First-principles data

Q: What does r2SCAN give for AcCrAsF (P4/nmm)?
A: The ΔH_f is -2.1 eV/atom.

Task: estimate the r²SCANh result for ordered Mg₀.₅Zn₀.₅GeP₂ (I4̄, No. 82).
Answer: theoretical electronic band gap 2.1 eV

Task: estimate the r²SCAN+rVV10 result for Bi8 Gd3 Mg8 (R3̄m, No. 166).
Answer: largest local moment 7.13 μB, μ_0M_s 0.15 T and absolute DOS spin polarization at E_F 9 %

Q: What does r²SCAN+U give for Sr2CoRhO6 (P-1)?
A: The atomic volume is 12 Å³/atom.

Q: What does r2SCAN give for B2 Gd1 O6 V1 (R3̄, No. 148)?
A: The largest local moment is 6.87 μB, the μ_0M_s is 0.00 T and the E(lowest non-FM order) − E(FM) is -1 meV per magnetic atom.

Q: What does PBE give for TaC (P63/mmc)?
A: The volumetric mass density is 13.57 g/cm³, the E_hull (compound itself excluded from the hull) is 348 meV per atom, the cohesive energy (E_coh) is 8.24 eV/atom and the N(E_F) is 0.41 per eV per atom.
In the lab, TaC (NaCl type, Fm-3m) shows a cohesive energy of 8.46 eV per atom. In the lab, TaC (face-centred cubic, Fm-3m) shows a density of 14.3 g/cm³.

Task: estimate the HSE06 result for B1 H1 N2 Si1 (P2₁, No. 4).
Answer: theoretical electronic band gap 5.7 eV

Task: estimate the r2SCAN result for Ba1 Ni1 P2 Pd1 (P4/nmm, No. 129).
Answer: G-modulus 34 GPa and E-modulus 89 GPa

Task: estimate the HSE06 result for Ac1 Al1 Cl6 (Cc, No. 9).
Answer: theoretical electronic band gap 6.4 eV

Task: estimate the PBE result for Cs2 F6 Mo1 (P3̄m1, No. 164).
Answer: net spin moment 0.2 μB per atom

Q: What does r2SCAN give for O4 Pt1 Sn1 (I4₁md, No. 109)?
A: The G-modulus is 86.3 GPa and the E-modulus is 230 GPa.

Q: What does r2SCAN give for NaMgF₃ (sodium magnesium fluoride) (Im3̄, No. 204)?
A: The theoretical smallest direct band-gap energy E_g,dir is 7.76 eV.

Task: estimate the r2SCAN result for Ir1 O6 Sr2 Ta1 (I4/m, No. 87).
Answer: net spin moment 0.0 μB per atom

Q: What does PBE give for Pb1 Zr3 (Pm3̄m, No. 221)?
A: The theoretical electronic band gap is 0.0 eV.
Measurements on Pb1 Zr3 (A15, Pm-3n) find a band gap of 0 eV (a metal, no gap).

Task: estimate the PBE result for Cd2 Hg1 I6 (F222, No. 22).
Answer: ΔH_f -0.5 eV/atom

Task: estimate the DD-RSH-CAM result for Ca₃N₂ (calcium nitride) (P3̄m1, No. 164).
Answer: theoretical difference between the lowest direct and fundamental band gaps (E_dir − E_g) in DD-RSH-CAM 0.09 eV